Computed values

- bare RuAl(110), surface Ru atom (bonded to 6 Al and 4 Ru, and to Cl of the adsorbate; 0.1 Å above the adsorbate-free surface's top heavy atom) beside intact adsorbed SiMe3Cl, coverage 1.00 per nm²: r2SCAN+rVV10 (remark: at best metastable, as a reacted form is lower) smallest bonded Ru–Al distance 2.58 Å, longest Ru-Al bond distance 2.64 Å, minimum Ru–Ru bond length 2.98 Å, maximum bond distance r_max(Ru–Ru) 3.05 Å, Ru–Cl bond length to the adsorbate 2.57 Å
- beta-Si3N4 (No. 176), Au_Si center, orientationally averaged, 1×10²⁰ cm⁻³ defects in the -3 charge state, Au displaced from the lattice site on relaxation, without phonon–carrier scattering: PBEsol (partly with r2SCAN force constants) + T-matrix and Boltzmann transport (remark: the same calculation in r2SCAN missed its lab check on dopants that give free carriers; the defect's scattering is probably a little low; this method makes the pure crystal's conductivity far too high) κ_lat(200 K) 40.6 W/m-K, κ_lat(400 K) 30.6 W/m-K, κ_lat(600 K) 25.0 W/m-K
- Ru(0001) with adsorbed SiF3CH3: detailed balance with unit sticking on rev-vdW-DF2 (remark: this method missed its lab check on binding energies) log10 k_des (s⁻¹) at 200 °C 12.7, log10 k_des (s⁻¹) at 300 °C 13.0, log10 k_des (s⁻¹) at 400 °C 13.2
- gaseous AlHPh, name: hydrido(phenyl)aluminium: ωB97M-V//ωB97X-D3(BJ) ΔE_relax (cation, neutral geometry → cation geometry) -0.87 eV, anion energy change on optimisation from the neutral molecule's geometry -0.39 eV
- Gd in place of Hf at the 180° domain wall on (100) in polar orthorhombic (Pca21) HfO2, with the tetragonal pattern reversed and the polar layers in register, charge -1, defect at (0, 0, 0) of the non-polar parent's cell, one defect per 51 Å² of wall, wall moving with oxygen crossing the cation plane: r2SCAN+rVV10 (remark: not checked against measurements) intrinsic domain-wall motion barrier (no defect) for the same wall area 0.097 eV
- clean α-Al2O3(0001) slab, surface O atom (bonded to 2 Al, and to B of the adsorbate; 0.5 Å above the adsorbate-free surface's top heavy atom; one of 2 alike) beside reacted BCl3 (split into BCl2 (on Al and O) and Cl (on Al)), 0.73 nm⁻² coverage: HSE06 ΔSCF on r2SCAN+rVV10 geometries (remark: its lab check passed, but had no case like this; other products may be lower) binding energy E_b of the oxygen 1s level with respect to the vacuum level of the surface without adsorbates (calibrated to one measured line) 536.72 eV, XPS chemical shift of O 1s from the substrate component 1.49 eV
- N at a subsurface interstitial site of Si-terminated NiSi2(111), N coverage of 2.0 atoms/nm², most favorable site at most 2.58 Å beneath the surface: RPBE on rescaled rev-vdW-DF2 geometries (remark: the same calculation in rev-vdW-DF2 missed its lab check on pure metals; a whole plane shifted sideways, so it may depend on the slab's size) nitrogen absorption energy (gas reference: NH3 minus 3/2 H2, negative for exothermic uptake) 2.29 eV, energy relative to the N adatom 0.51 eV
- the reaction Hacac* → acac* + H* on Sc/Si-terminated ScSi(010) (axes c < a < b), Hacac: acetylacetone (enol), acac: acetylacetonate: rev-vdW-DF2 (remark: the program warned about an electronic state) breaking O-H bond distance at the TS 1.41 Å, ν_imag of the transition state (magnitude, slab frozen) 1034 cm⁻¹, net QTAIM charge on the adsorbate in the transition state -1.83 e, ZPE difference between transition state and initial state -0.16 eV
- amorphous WO3 with 4.1 OH per nm² (a model of tungsten's native oxide), reaction HfCp2Me2 → Hf(C5H5)2Me* + Me* (HfCp2Me2 = bis(cyclopentadienyl)dimethylhafnium), 1.46 nm² cell, gas at 10 Pa: transition-state theory on HSE06-D3(BJ)//r2SCAN+rVV10 (remark: r2SCAN+rVV10 missed its lab check on sticking probabilities; one patch of a glass that a learned potential made; the product can fall back, so it assumes a further step that takes 1 s; with estimated vibrations) log10 of the site-normalized net reaction rate in s⁻¹ at 150 °C, with competing channels neglected 2.4, log10 of the site-normalized net reaction rate in s⁻¹ at 250 °C, with competing channels neglected -0.8, log10 of the site-normalized net reaction rate in s⁻¹ at 350 °C, with competing channels neglected -3.1, log10 of the site-normalized net reaction rate in s⁻¹ at 450 °C, with competing channels neglected -4.7
- Sn on N's site in free-standing monolayer h-BN: r2SCAN+rVV10 (remark: such values missed their lab check) (+/0) defect level above the top of the valence band 0.74 eV, vacuum-referenced (+1/0) charge transition level -5.30 eV, (0/−) defect level above the top of the valence band 3.15 eV, vacuum-referenced (0/-1) charge transition level -2.89 eV
- non-crystalline InGaZnO4 formed by cooling at 3 kelvin per picosecond, In atom (bonded to 4 O at 2.06 to 2.13 Å), pristine structure from quench run 1: HSE06 on r2SCAN geometries (remark: such values missed their lab check, which had only other elements; a learned potential made the glass; the sign means little, as η is near 1) indium-115 quadrupolar coupling C_Q -205 MHz
- gallium phosphide (GaP), La_Ga center, 1e20 neutral defects per cm³ at 300 K, in the relaxation time approximation: PBEsol (partly with r2SCAN force constants) + T-matrix and Boltzmann transport (remark: the same calculation in r2SCAN missed its lab check; from a small supercell, whose images affect the defect strongly; rough, as an atom is too loosely held to be harmonic) 50% accumulation frequency of the lattice thermal conductivity 2.2 THz, phonon mean free path Λ corresponding to a normalized cumulative thermal conductivity of 50% 110 nm
- (0001)-oriented wurtzite Al0.67Sc0.33N between short-circuited aluminum-terminated RhAl(001) electrodes, RhAl of CsCl structure type constrained to the film's in-plane cell, ordered alloy 8 cationic layers thick with minority cations along zigzag chains, one domain, sharp interfaces: LDA on r2SCAN+rVV10 geometries (remark: the same calculation in HSE06 missed its lab check; the electrode is strained by up to 5.3%; a band edge may be pinned at the Fermi level) n-type Schottky barrier with polarisation pointing away from the interface 0.19 eV, electron barrier height for polarization directed toward the interface 1.18 eV, Φ_p (P pointing away from the interface) 2.71 eV, hole SBH at the interface on the head side of the polarization vector 1.72 eV
- W((CH3)3CN)(N(CH3)2)2 adsorbed on Si-terminated tetragonal WSi2(112): RPBE//rev-vdW-DF2 (remark: the same calculation in rev-vdW-DF2 missed its lab check) E_f (vs. W(s), CH4(g), NH3(g), H2(g)) 7.80 eV
- AlN(10-10) slab with a single H adsorbed on every top-layer N and a single NH2 on every top-layer Al, band of the bend of NH bonded to Al and Hf (the higher in wavenumber of 2 such; one mode per cell) at the reacting site after the step N-H* + HfCl4 → N-HfCl3* + HCl, computational cell 0.9 nm² in area: r2SCAN+rVV10 (remark: not checked against measurements; noisy force constants; the product may have lower forms) absolute IR intensity A per cell (E-field perpendicular to the surface) 86 km/mol
- NbAl3 intermetallic (No. 139), (103) surface, outer planes as cut: Nb/Al/Al/Al at depths of 0.0/0.6/1.2/1.7 Å, axes: 3.8 × 3.8 × 8.6 Å: rev-vdW-DF2 (remark: not checked against measurements) E_surf (at mid-range chemical potentials) 2.96 J/m2, E_surf (Al-poor limit) 2.74 J/m2, E_surf (Al-rich limit) 3.17 J/m2
- the gas-phase dissociation CH2(SiCl3)2 → SiCl3CH2SiCl2 + Cl, parent molecule: bis(trichlorosilyl)methane: B2GP-PLYP-D3(BJ)//ωB97X-D3(BJ) (remark: not checked against measurements) bond dissociation energy (BDE) at 0 K 4.70 eV
- bare cubic TaN(100), distorted, surface Ta atom (bonded to 5 N, and to N of the adsorbate; 0.1 Å below the adsorbate-free surface's top heavy atom) beside intact adsorbed N2O, coverage 0.65 per nm²: r2SCAN+rVV10 (remark: the thin slab distorts; the surface is metastable, as it has a lower form; at best metastable, as a reacted form is lower) smallest bonded Ta–N distance 2.15 Å, longest Ta-N bond distance 2.67 Å, Ta–N bond length to the adsorbate 1.89 Å
- (10-14) facet of MgCl2, reaction Mg(CF3COO)* + Cl* → Mg vacancy + MgCl(CF3COO)(g) at a top Mg atom (originally bonded to 5 Cl), periodic surface cell, 1.56 nm² in area: RPBE//r2SCAN+rVV10 (remark: not checked against measurements) E_des(etch product) 1.39 eV
- amorphous In-Ga-Zn oxide (In:Ga:Zn = 1:3:2), O atom (bonded to 1 In, 2 Ga and 1 Zn; 3.02 Å from the defect) at an O vacancy (charge +2; the missing O was bonded to 1 In and 2 Ga; nearest metals Ga at 2.2 Å, In at 2.6 Å, Ga at 3.0 Å, Zn at 3.4 Å and In at 3.5 Å): r2SCAN (remark: such values missed their lab check; a learned potential made the glass; includes a lasting rearrangement of the glass) ¹⁷O quadrupolar coupling constant C_Q -2.76 MHz, asymmetry parameter of the nuclear quadrupole interaction 0.74
- adsorption structure of MoO2Cl2 on bare, non-hydroxylated m-HfO2(-111), adsorbed as the whole molecule, 0.76 per square nanometre: RPA+rSE@PBEsol//r2SCAN+rVV10 (remark: not checked against measurements) electronic adsorption energy ΔE_ads, exothermic negative -3.25 eV
- cubic Y2O3 (Ia-3), interstitial W, in the growth that favours it most, with chemical potentials relative to the elements of 0 eV for W: r2SCAN with HSE06 band edges (remark: a lower state may be missing; not checked against measurements) formation energy E_f of the defect with charge +2 for a Fermi level at the top of the valence band -0.98 eV, formation energy E_f of the defect with charge +1 for a Fermi level at the top of the valence band 2.38 eV, formation energy E_f of the defect with charge 0 for a Fermi level at the top of the valence band 6.62 eV
- α-cristobalite SiO2(101) with 4.9 NH2 per nm², surface Si atom (bonded to 4 O; 3.0 Å below the surface's top heavy atom; one of 4 alike): r2SCAN on r2SCAN+rVV10 geometries (remark: one of several forms of this termination; the surface is metastable, as it has a lower form) ground-state Bader charge of Si 3.23 e, QTAIM charge of Si in the presence of the core hole, including the hole's charge 3.52 e
- InF3(s) (R-3c), etch reaction InF3(s) + TMEDA(g) → InF3(TMEDA)(g) (TMEDA = tetramethylethylenediamine): rev-vdW-DF2//r2SCAN+rVV10 (remark: only r2SCAN+rVV10 has a lab check's verdict) net reaction energy per atom removed 0.72 eV
- Ge, Ag_Ge center, μ_tot(q = -2) = 1 μB, μ_tot(q = -3) = 0 μB: DD-r2SCAN (remark: one charge would lose its carrier to a band; such values missed their lab check) full width at half maximum of the emission band at 0 K for hole capture at charge -3 0.06 eV
- H_O (one H on an O site) in amorphous In-Ga-Zn oxide with In:Ga:Zn = 3:1:2, mean across sites, E_F at CBM, reservoirs ½O2 and ½H2: DD-PBE0 (remark: a learned potential made the glass; not checked against measurements) formation energy at charge +1 3.09 eV
- clean W(110), (cyclopentadienyl)trimethoxohafnium adsorbed on a full inhibitor layer of (dimethylamino)trimethylsilane (bound by SiMe3(NMe2) → SiC5H14N* + ½ H2; 2.0 per nm²), less one molecule per cell,, 1.48 nm² of surface per supercell: rev-vdW-DF2//r2SCAN+rVV10 (remark: not checked against measurements) E_ads of the molecule (negative = bound) -2.71 eV
- non-resonant production of the Cd⁺/I⁻ ion pair by electron impact on gaseous CdI: B2GP-PLYP-D3(BJ)//ωB97X-D3(BJ) (remark: not checked against measurements) 0 K thermochemical threshold energy 6.92 eV
- isolated Mn atom on a suspended pristine InSe monolayer, TS for passing through the sheet: r2SCAN+rVV10 (remark: the spin state depends on the k-mesh; the top is a crossing of two electronic states) Hirshfeld moment on Mn 4.07 μ_B, net spin moment 3 μ_B
- the reaction TaBr* → Ta* + Br* on Al-terminated Al3Ta(110): r2SCAN+rVV10//rev-vdW-DF2 (remark: the same calculation in rev-vdW-DF2 missed its lab check) activation barrier relative to the adsorbed reactant 1.14 eV
- N2H4* dissociation to NH2NH* + H* on Cl/Rh(111) with 6.0 Cl atoms/nm², slab area 1.01 × 10⁻¹⁴ cm² per cell: harmonic transition-state theory on rev-vdW-DF2 (remark: this method missed its lab check on clean surfaces' barriers) decadic logarithm of the forward rate coefficient in s⁻¹ at 200 °C 2.7, decadic logarithm of the forward rate coefficient in s⁻¹ at 300 °C 4.6, decadic logarithm of the forward rate coefficient in s⁻¹ at 400 °C 6.0, log10(k_rev/s⁻¹) at 300 °C, per site at unit coverages 5.8
- wurtzite GaN containing 20.8 at.% boron relative to total cations, σ = 0, Ga38B10N48 SQS (one configuration), homogeneous P reversal, wurtzite → h-BN-like → inverted wurtzite: HSE06 on r2SCAN+rVV10 geometries (remark: not checked against measurements) polarization switching barrier 396.9 meV per formula unit